Relaxed structures from a DFT study of interstitial H at the As core of the Lomer edge dislocation in GaAs (F-43m)

They can include metastable forms and reference structures, such as a clean host or a free molecule. Learned potentials proposed many of the starting structures, and made any amorphous part.

The defect in the dipole's cell (As280Ga280H, charge +1), relaxed in r2SCAN:
561
Lattice="19.9079 -20.1493 -2.0116 19.9108 20.1493 1.9971 0 0 16.0337" pbc="T T T"
Ga 19.949 -18.005 -0.007
As 22.042 -16.567 -0.008
As 18.072 -16.513 -0.008
Ga 20.437 -12.252 -0.008
Ga 24.43 -12.288 -0.009
Ga 16.543 -12.142 -0.006
Ga 12.63 -11.978 -0.006
As 26.512 -10.89 -0.008
As 18.531 -10.755 -0.006
As 22.452 -10.815 -0.008
As 10.614 -10.675 -0.005
As 14.637 -10.678 -0.006
Ga 8.634 -6.674 -0.003
Ga 12.597 -6.676 -0.005
Ga 16.496 -6.564 -0.007
Ga 20.363 -6.48 -0.007
Ga 24.38 -6.481 -0.008
Ga 28.497 -6.405 0
Ga 32.595 -6.383 -0.01
As 10.616 -5.361 -0.004
As 6.729 -5.224 -0.003
As 14.503 -5.224 -0.005
As 18.355 -5.035 -0.007
As 22.318 -5.032 -0.004
As 26.384 -5.015 0.02
As 34.701 -4.976 -0.012
As 30.54 -4.864 -0.007
Ga 9.396 -1.239 -0.004
Ga 11.83 -1.239 -0.004
Ga 5.552 -0.824 -0.002
Ga 15.668 -0.821 -0.006
Ga 1.541 -0.743 -0.001
Ga 19.677 -0.733 -0.002
Ga 23.736 -0.672 0.01
Ga 37.326 -0.699 -0.013
Ga 27.843 -0.631 -0.005
Ga 33.239 -0.621 -0.01
As 19.554 -19.405 1.997
Ga 18.289 -15.097 1.997
Ga 22.255 -15.144 1.996
As 20.327 -13.675 1.996
As 24.344 -13.74 1.995
As 16.476 -13.519 1.998
Ga 18.527 -9.361 1.998
Ga 22.451 -9.371 1.996
Ga 26.502 -9.401 1.995
Ga 10.614 -9.333 2
Ga 14.625 -9.333 1.998
As 8.608 -8.016 2.001
As 12.623 -8.017 1.999
As 16.578 -7.932 1.998
As 20.469 -7.9 1.998
As 24.463 -7.935 1.997
As 28.52 -7.89 2.002
Ga 10.615 -4.029 2
Ga 6.845 -3.863 2.001
Ga 14.383 -3.864 2
Ga 18.153 -3.623 1.997
Ga 22.121 -3.594 1.996
Ga 26.229 -3.521 1.997
Ga 34.838 -3.521 1.992
Ga 30.544 -3.366 1.994
As 8.791 -2.512 2
As 12.439 -2.512 2
As 5.121 -2.214 2.003
As 16.105 -2.211 1.998
As 20.043 -2.144 1.996
As 24.052 -2.119 1.996
As 36.995 -2.117 1.991
As 28.231 -2.029 1.999
As 32.834 -2.024 1.993
Ga 8.179 1.907 2.002
Ga 13.043 1.911 1.999
Ga 4.051 2.096 2.003
Ga 17.171 2.106 2
Ga 21.183 2.158 2.003
Ga 25.125 2.214 2.005
Ga 35.924 2.206 1.991
Ga 28.793 2.682 1.996
Ga 32.26 2.682 1.993
As 10.614 3.106 2
As 6.238 3.466 2.002
As 14.986 3.47 1.999
As 19.086 3.594 1.999
As 23.064 3.641 1.999
As 26.77 3.934 1.994
As 34.282 3.932 1.992
As 30.526 4.277 1.993
Ga 8.601 7.713 2.002
Ga 12.634 7.718 2.002
Ga 16.7 7.885 2.008
Ga 20.703 7.909 1.999
Ga 24.597 8.013 1.997
Ga 28.51 8.17 1.992
As 10.618 9.238 2.003
As 14.623 9.275 2.004
As 18.688 9.342 2
As 22.612 9.4 1.996
As 26.505 9.472 1.994
Ga 24.646 13.587 1.995
Ga 16.772 13.682 1.999
Ga 20.778 13.676 1.997
As 18.828 15.124 1.997
As 22.789 15.113 1.996
Ga 19.949 -18.005 4.001
As 22.042 -16.567 4
As 18.072 -16.513 4.001
Ga 20.436 -12.253 4
Ga 24.429 -12.288 3.999
Ga 16.543 -12.142 4.002
Ga 12.63 -11.978 4.004
As 26.51 -10.89 3.998
As 18.53 -10.754 4.002
As 22.451 -10.816 3.999
As 10.614 -10.675 4.005
As 14.637 -10.678 4.003
Ga 8.633 -6.674 4.005
Ga 12.596 -6.676 4.003
Ga 16.495 -6.564 4.002
Ga 20.363 -6.475 4
Ga 24.376 -6.471 3.999
Ga 28.476 -6.382 3.998
Ga 32.589 -6.38 3.997
As 10.615 -5.361 4.004
As 6.729 -5.223 4.005
As 14.502 -5.225 4.003
As 18.352 -5.035 4.001
As 22.316 -5.027 4
As 26.357 -4.978 3.998
As 34.697 -4.975 3.996
As 30.531 -4.858 3.997
Ga 9.396 -1.238 4.004
Ga 11.83 -1.238 4.004
Ga 5.552 -0.823 4.007
Ga 15.67 -0.819 4.002
Ga 1.541 -0.743 4.008
Ga 19.681 -0.737 4.001
Ga 23.721 -0.692 3.999
Ga 37.326 -0.698 3.995
Ga 27.823 -0.62 3.998
Ga 33.237 -0.62 3.996
As 7.748 0.528 4.006
As 13.477 0.531 4.002
As 3.676 0.693 4.008
As 17.548 0.698 4.001
As 21.577 0.749 4
As 25.62 0.815 4
As 35.43 0.817 3.994
As 29.284 1.343 3.998
As 31.771 1.342 3.997
Ga 10.615 4.631 4.004
Ga 6.4 4.907 4.006
Ga 14.828 4.913 4.002
Ga 18.878 5.018 4.001
Ga 22.846 5.064 4
Ga 26.68 5.31 3.998
Ga 34.372 5.306 3.996
Ga 30.527 5.578 3.997
As 8.58 6.21 4.005
As 12.65 6.212 4.003
As 16.789 6.419 4.002
As 20.81 6.482 4.001
As 24.665 6.633 3.999
As 28.517 6.837 3.998
As 32.536 6.837 3.996
Ga 10.626 10.738 4.008
Ga 14.642 10.764 4.004
Ga 18.691 10.788 4.002
Ga 22.614 10.795 4
Ga 26.517 10.818 3.999
As 16.68 12.223 4.003
As 24.567 12.219 3.999
As 12.631 12.275 4.006
As 20.674 12.254 4.001
Ga 22.983 16.525 4.001
Ga 19.016 16.554 4.002
As 21.095 18.002 4.001
As 19.554 -19.405 6.005
Ga 18.289 -15.097 6.005
Ga 22.255 -15.144 6.004
As 20.326 -13.675 6.004
As 24.344 -13.74 6.003
As 16.476 -13.518 6.006
Ga 18.527 -9.362 6.006
Ga 22.451 -9.371 6.002
Ga 26.502 -9.401 6.001
Ga 10.615 -9.332 6.009
Ga 14.625 -9.332 6.007
As 8.607 -8.016 6.01
As 12.623 -8.017 6.008
As 16.578 -7.932 6.007
As 20.469 -7.901 6.003
As 24.463 -7.935 6
As 28.521 -7.89 5.993
Ga 10.615 -4.029 6.008
Ga 6.845 -3.863 6.009
Ga 14.383 -3.864 6.007
Ga 18.153 -3.622 6.005
Ga 22.121 -3.595 6.003
Ga 26.229 -3.521 5.999
Ga 34.838 -3.521 6
Ga 30.544 -3.366 6
As 8.791 -2.512 6.008
As 12.439 -2.512 6.008
As 5.121 -2.214 6.011
As 16.105 -2.211 6.006
As 20.043 -2.144 6.006
As 24.052 -2.119 6.003
As 36.995 -2.117 5.999
As 28.231 -2.029 5.998
As 32.834 -2.025 6
Ga 8.179 1.907 6.01
Ga 13.043 1.911 6.006
Ga 4.051 2.096 6.012
Ga 17.171 2.106 6.002
Ga 21.183 2.157 5.998
Ga 25.125 2.214 5.994
Ga 35.924 2.206 5.998
Ga 28.793 2.682 5.999
Ga 32.26 2.682 6
As 10.614 3.105 6.008
As 6.238 3.466 6.01
As 14.987 3.469 6.006
As 19.086 3.594 6.004
As 23.064 3.641 6.002
As 26.77 3.934 6.002
As 34.282 3.932 6
As 30.526 4.277 6.001
Ga 8.6 7.713 6.009
Ga 12.635 7.716 6.006
Ga 16.7 7.884 5.996
Ga 20.703 7.909 6.002
Ga 24.597 8.013 6.002
Ga 28.51 8.17 6.004
As 10.619 9.234 6.008
As 14.624 9.274 6.003
As 18.688 9.342 6.005
As 22.612 9.4 6.003
As 26.505 9.472 6.003
Ga 24.646 13.587 6.003
Ga 16.77 13.682 6.007
Ga 20.777 13.676 6.006
As 18.826 15.124 6.006
As 22.788 15.113 6.005
Ga 19.948 -18.005 8.009
As 22.041 -16.567 8.008
As 18.072 -16.513 8.009
Ga 20.437 -12.253 8.009
Ga 24.43 -12.288 8.007
Ga 16.543 -12.142 8.01
Ga 12.629 -11.978 8.012
As 26.511 -10.89 8.005
As 18.53 -10.755 8.009
As 22.452 -10.815 8.007
As 10.613 -10.675 8.013
As 14.637 -10.678 8.011
Ga 8.634 -6.674 8.014
Ga 12.597 -6.675 8.012
Ga 16.496 -6.564 8.012
Ga 20.363 -6.48 8.007
Ga 24.38 -6.481 8.005
Ga 28.498 -6.405 7.995
Ga 32.596 -6.385 8.003
As 10.616 -5.361 8.012
As 6.728 -5.224 8.013
As 14.503 -5.224 8.012
As 18.355 -5.035 8.009
As 22.318 -5.032 8.004
As 26.384 -5.016 7.976
As 34.701 -4.977 8.004
As 30.54 -4.865 8
Ga 9.396 -1.239 8.012
Ga 11.83 -1.239 8.012
Ga 5.551 -0.824 8.015
Ga 15.668 -0.821 8.01
Ga 1.541 -0.743 8.016
Ga 19.677 -0.733 8.004
Ga 23.736 -0.672 7.989
Ga 37.326 -0.699 8.003
Ga 27.843 -0.631 8.001
Ga 33.239 -0.621 8.003
As 7.747 0.527 8.014
As 13.475 0.532 8.011
As 3.676 0.693 8.016
As 17.544 0.7 8.007
As 21.567 0.76 8.013
As 25.636 0.818 7.997
As 35.431 0.817 8.002
As 29.286 1.343 8.003
As 31.773 1.343 8.005
Ga 10.612 4.632 8.011
Ga 6.399 4.907 8.014
Ga 14.82 4.915 8.006
Ga 18.847 5.057 7.977
Ga 22.849 5.066 8
Ga 26.676 5.303 8.009
Ga 34.373 5.307 8.003
Ga 30.525 5.577 8.006
As 8.579 6.21 8.013
As 12.646 6.214 8.011
As 16.768 6.439 7.999
As 20.807 6.484 8.006
As 24.666 6.635 8.007
As 28.513 6.833 8.008
As 32.534 6.836 8.005
Ga 10.626 10.738 8.008
Ga 14.645 10.759 8.009
Ga 18.69 10.787 8.009
Ga 22.613 10.793 8.007
Ga 26.516 10.818 8.008
As 16.68 12.222 8.01
As 24.565 12.218 8.007
As 12.634 12.272 8.01
As 20.673 12.252 8.009
Ga 22.983 16.525 8.009
Ga 19.016 16.554 8.01
As 21.095 18.001 8.009
As 24.129 -2.224 9.92
Ga 21.088 2.285 9.909
As 19.555 -19.405 10.014
Ga 18.289 -15.097 10.013
Ga 22.255 -15.144 10.013
As 20.326 -13.675 10.013
As 24.344 -13.74 10.011
As 16.475 -13.519 10.015
Ga 18.527 -9.364 10.014
Ga 22.453 -9.373 10.012
Ga 26.507 -9.404 10.009
Ga 10.615 -9.332 10.017
Ga 14.626 -9.333 10.015
As 8.607 -8.015 10.018
As 12.624 -8.016 10.016
As 16.578 -7.932 10.015
As 20.47 -7.903 10.011
As 24.469 -7.939 10.008
As 28.524 -7.89 10.006
Ga 10.617 -4.029 10.016
Ga 6.845 -3.864 10.017
Ga 14.387 -3.863 10.015
Ga 18.163 -3.624 10.013
Ga 22.126 -3.627 10.023
Ga 26.31 -3.597 9.981
Ga 34.843 -3.523 10.008
Ga 30.568 -3.379 10.006
As 8.791 -2.514 10.015
As 12.442 -2.51 10.017
As 5.122 -2.215 10.019
As 16.111 -2.209 10.017
As 20.062 -2.142 10.009
As 36.997 -2.117 10.007
As 28.263 -2.045 9.998
As 32.841 -2.026 10.008
Ga 8.176 1.906 10.018
Ga 13.029 1.913 10.012
Ga 4.051 2.096 10.02
Ga 17.145 2.107 10.003
Ga 25.111 2.198 9.984
Ga 35.922 2.206 10.006
Ga 28.788 2.677 10.005
Ga 32.261 2.686 10.006
As 10.608 3.107 10.016
As 6.237 3.466 10.018
As 14.971 3.474 10.013
As 23.056 3.645 10.012
As 19.015 3.656 9.984
As 26.758 3.922 10.016
As 34.283 3.935 10.007
As 30.519 4.275 10.01
Ga 8.601 7.713 10.016
Ga 12.633 7.717 10.014
Ga 16.702 7.882 10.011
Ga 20.699 7.908 10.009
Ga 24.595 8.013 10.012
Ga 28.509 8.17 10.011
As 10.618 9.238 10.015
As 14.624 9.273 10.014
As 18.686 9.342 10.014
As 22.609 9.399 10.012
As 26.503 9.472 10.012
Ga 24.646 13.586 10.011
Ga 16.772 13.681 10.015
Ga 20.777 13.675 10.014
As 18.827 15.123 10.014
As 22.789 15.113 10.013
Ga 19.948 -18.005 12.018
As 22.041 -16.567 12.017
As 18.072 -16.513 12.018
Ga 20.437 -12.253 12.017
Ga 24.43 -12.288 12.016
Ga 16.543 -12.142 12.019
Ga 12.629 -11.979 12.02
As 26.512 -10.889 12.015
As 18.531 -10.755 12.018
As 22.452 -10.816 12.016
As 10.613 -10.675 12.02
As 14.637 -10.679 12.019
Ga 8.635 -6.673 12.022
Ga 12.598 -6.674 12.02
Ga 16.497 -6.564 12.019
Ga 20.361 -6.487 12.017
Ga 24.395 -6.49 12.015
Ga 28.5 -6.404 12.014
Ga 32.598 -6.386 12.014
As 10.617 -5.36 12.021
As 6.729 -5.223 12.022
As 14.505 -5.223 12.02
As 22.328 -5.051 12.016
As 18.358 -5.035 12.018
As 26.388 -5.008 12.015
As 34.702 -4.977 12.013
As 30.544 -4.865 12.014
Ga 9.39 -1.243 12.021
Ga 11.822 -1.242 12.021
Ga 24.303 -1.074 12.016
Ga 5.551 -0.824 12.023
Ga 15.636 -0.82 12.019
Ga 19.59 -0.79 12.018
Ga 1.541 -0.743 12.024
Ga 27.922 -0.656 12.015
Ga 37.328 -0.698 12.011
Ga 33.243 -0.622 12.013
H 22.572 0.399 12.017
As 7.746 0.528 12.023
As 13.457 0.536 12.019
As 3.676 0.694 12.025
As 17.505 0.706 12.018
As 25.7 0.845 12.017
As 35.432 0.817 12.011
As 21.163 1.028 12.017
As 29.305 1.348 12.014
As 31.787 1.348 12.013
Ga 10.612 4.632 12.021
Ga 6.399 4.907 12.023
Ga 14.818 4.915 12.019
Ga 18.856 5.051 12.018
Ga 22.84 5.066 12.017
Ga 26.673 5.306 12.015
Ga 34.371 5.306 12.013
Ga 30.523 5.576 12.014
As 8.579 6.211 12.021
As 12.644 6.215 12.02
As 16.771 6.434 12.019
As 20.806 6.486 12.018
As 24.661 6.633 12.016
As 28.512 6.833 12.015
As 32.533 6.835 12.013
Ga 10.628 10.737 12.02
Ga 14.645 10.759 12.02
Ga 18.69 10.786 12.019
Ga 22.613 10.793 12.016
Ga 26.516 10.819 12.016
As 16.681 12.221 12.019
As 24.565 12.218 12.016
As 12.635 12.271 12.02
As 20.673 12.252 12.018
Ga 22.984 16.524 12.017
Ga 19.018 16.554 12.019
As 21.096 18.001 12.017
As 19.554 -19.405 14.022
Ga 18.289 -15.097 14.022
Ga 22.255 -15.144 14.021
As 20.327 -13.675 14.021
As 24.344 -13.74 14.02
As 16.476 -13.519 14.024
Ga 18.527 -9.364 14.023
Ga 22.453 -9.373 14.02
Ga 26.507 -9.404 14.021
Ga 10.615 -9.332 14.024
Ga 14.626 -9.333 14.023
As 8.607 -8.016 14.026
As 12.624 -8.016 14.024
As 16.578 -7.933 14.023
As 20.47 -7.903 14.023
As 24.469 -7.939 14.022
As 28.524 -7.89 14.023
Ga 10.618 -4.029 14.026
Ga 6.845 -3.865 14.027
Ga 14.387 -3.863 14.025
Ga 18.163 -3.624 14.022
Ga 22.126 -3.627 14.01
Ga 26.309 -3.597 14.048
Ga 34.843 -3.523 14.017
Ga 30.568 -3.378 14.022
As 8.791 -2.514 14.026
As 12.442 -2.51 14.025
As 5.122 -2.215 14.028
As 16.11 -2.209 14.02
As 20.062 -2.142 14.026
As 36.997 -2.117 14.016
As 28.263 -2.045 14.032
As 32.841 -2.026 14.018
Ga 8.176 1.907 14.027
Ga 13.029 1.913 14.026
Ga 4.051 2.096 14.029
Ga 17.145 2.107 14.032
Ga 25.111 2.198 14.049
Ga 35.923 2.206 14.016
Ga 28.788 2.677 14.024
Ga 32.261 2.686 14.021
As 10.608 3.108 14.026
As 6.237 3.466 14.027
As 14.97 3.474 14.026
As 23.056 3.645 14.023
As 26.758 3.922 14.014
As 34.283 3.935 14.018
As 30.519 4.275 14.018
Ga 8.601 7.713 14.026
Ga 12.633 7.717 14.026
Ga 16.702 7.882 14.027
Ga 20.7 7.908 14.026
Ga 24.595 8.013 14.02
Ga 28.509 8.17 14.019
As 10.619 9.238 14.026
As 14.624 9.273 14.025
As 18.686 9.342 14.024
As 22.609 9.399 14.021
As 26.503 9.472 14.019
Ga 24.647 13.587 14.02
Ga 16.773 13.68 14.024
Ga 20.778 13.675 14.022
As 18.828 15.123 14.023
As 22.789 15.113 14.021
As 24.129 -2.224 14.113
Ga 21.089 2.285 14.125
As 19.015 3.656 14.053
As 7.748 0.528 16.032
As 13.475 0.532 16.027
As 3.676 0.693 16.033
As 17.544 0.7 16.028
As 21.567 0.76 16.021
As 25.637 0.818 16.037
As 35.431 0.817 16.02
As 29.286 1.343 16.026
As 31.773 1.343 16.022
Ga 10.612 4.632 16.032
Ga 6.4 4.907 16.032
Ga 14.82 4.916 16.033
Ga 22.849 5.066 16.034
Ga 26.676 5.303 16.021
Ga 34.373 5.307 16.022
Ga 30.525 5.577 16.022
As 8.579 6.211 16.031
As 12.645 6.215 16.031
As 16.768 6.44 16.04
As 20.808 6.484 16.03
As 24.666 6.635 16.025
As 28.513 6.833 16.021
As 32.534 6.836 16.021
Ga 10.628 10.737 16.031
Ga 14.646 10.759 16.031
Ga 18.69 10.787 16.029
Ga 22.614 10.794 16.025
Ga 26.516 10.818 16.024
As 16.681 12.222 16.029
As 24.566 12.218 16.024
As 12.635 12.272 16.031
As 20.673 12.252 16.027
Ga 22.984 16.525 16.026
Ga 19.018 16.554 16.027
As 21.096 18.002 16.026
Ga 18.847 5.058 16.059
